DFT results

sanmartinite (ZnWO4), (001) surface plane, thickness t = 10.0 Å by PET-OMat-S (machine-learned potential) -> surface formation energy 1.0 J m⁻²
(110) Ni3Sn4 surface (C2/m, no. 12), thickness t = 11.6 Å by r2SCAN (remark: doubtful: it includes the strain energy of another functional's geometry) -> surface formation energy 1.2 J m⁻²
(110) GaSb surface (P4/mmm, no. 123), thickness t = 8.7 Å by PBE -> surface formation energy 0.3 J m⁻²
(10-10) GaN surface, thickness t = 8.3 Å by Stillinger-Weber (force field) -> surface formation energy 2.1 J m⁻²